DFT results

slab of Si0.5Ge0.5(100)-(2×1) with each dimer atom capped by a single H and HF subsequently added at an areal density of 3.3 nm⁻², recoil ejection of H from the surface, PKA: H with 1 H–Ge bond to the surface, depth from topmost atom: 1.79 Å, E_PKA = 3.356 eV, direction: outward normal, cell: 1.22 nm², temperature: 0 K, one trajectory; r2SCAN molecular dynamics; greatest force pulling the H back 2.78 eV/Å; rise of the H at the greatest force 0.53 Å; angle of its flight from the normal (as the H comes clear) 33 degrees; kinetic energy of its lateral motion (as the H comes clear) 0.05 eV; kinetic energy of the slab (as the H comes clear) 0.02 eV; largest displacement in the slab (as the H comes clear) 0.06 Å